Simulation summary

According to DFT (r2SCAN), Ta2InC in P63/mmc has an interband ε_2 averaged over 800–2500 nm of 26.
According to r2SCAN+U, Tl2LaCu3F12 in P-1 has a mean atoms-in-molecules (AIM) basin volume for Tl of 29.8 Å3, a mean atoms-in-molecules (AIM) basin volume for La of 16.8 Å3, a mean atoms-in-molecules (AIM) basin volume for Cu of 8.4 Å3 and a mean atoms-in-molecules (AIM) basin volume for F of 13.7 Å3.
According to r2SCAN+rVV10, Br6 Hf1 K2 in #14 has a Hf quadrupolar coupling magnitude of 165 MHz and a highest nuclear quadrupole resonance frequency of hafnium of 33.8 MHz.
At the DFT (r2SCAN) level, CaRhGa2 in Pnma shows a mean atoms-in-molecules (AIM) basin volume for Ca of 13.8 Å3, a mean atoms-in-molecules (AIM) basin volume for Rh of 22.9 Å3 and a mean atoms-in-molecules (AIM) basin volume for Ga of 19.1 Å3.
According to DFT (r2SCAN), Ir1 Se2 in #62 has a bulk elastic modulus of 117 GPa.
At the r2SCAN+rVV10 level, C₁₆H₁₈ in #14 shows an electron effective mass in a direction tilted 16 degrees from the a axis of 1.1 m_e, an electron m* at 16° relative to the a–b plane normal of 1.9 m_e and an effective mass of electrons along the crystallographic b axis of 2.4 m_e.
At the DFT (r2SCAN) level, LaPt2Ga5 in Immm shows a number of 5d electrons per lanthanum atom in filled states of 2.0, a band center ε_5d − E_F of occupied La states of -2.92 eV, a number of 4f electrons per lanthanum atom in filled states of 0.2, a band center ε_4f − E_F of occupied La states of -1.62 eV, a number of 5d electrons per platinum atom in filled states of 8.9 and a band center ε_5d − E_F of occupied Pt states of -4.25 eV.
According to DFT (r2SCAN), Ni1 Ti1 Y1 in #129 has a resistivity–mean free path product along the worst axis of 15.5 ×10⁻¹⁶ Ω m².